ZnGe2SnTe5 in P3m1 / DFT-LDA / theoretical Eg 0.00 eV
hexagonal Na3Sb in P63/mmc, -1.5% biaxial strain in the (0001) plane / GGA-PBEsol / theoretical Eg 0.47 eV [observed: Na3Sb (hexagonal, Na3As type, P63/mmc): band gap 1.1 eV (n-type)]
Co4Hf4Si7 in I4/mmm / PET-MAD-S 1.6 (machine-learned potential) / V/N 13.6 A^3/atom
RbLi2BaSe4 in I4mm / DFT-LDA / a-axis length 4.064 angstrom / length of lattice vector c 23.42 angstrom / density 4.744 g/cm³ / nearest-neighbor distance averaged over all atoms 2.780 angstrom